Simulation summary

(101) surface of α-cristobalite SiO2 with 4.9 Q³ silanols/nm², band of the Mo-C stretch of CH2 bonded to C and Mo (one mode per cell) at the reacting site after the step O-MoCl4* + AlEt3 → O-MoEtCl3* + AlEt2Cl (earlier: MoCl5 binds at O-H and loses Cl as HCl), A_cell = 1.6 nm² by r2SCAN+rVV10 (remark: the product may have lower forms) => mean bond distance of the stretching bonds 2.099 angstrom, bond-parallel Cartesian force constant k∥ between the two bonded atoms 9.5 eV/Å²
ruthenium(0001) carrying a quarter monolayer of oxygen in hcp hollows, (2×2), band of the C-H stretch of CH3 bonded to Al and Ru (the lower in wavenumber of 2 such; one mode per cell) at the reacting site after the step AlMe3 → AlMe2* + Me*, A_cell = 1.0 nm² by PBEsol (remark: the product may have lower forms) => mean bond distance of the stretching bonds 1.119 angstrom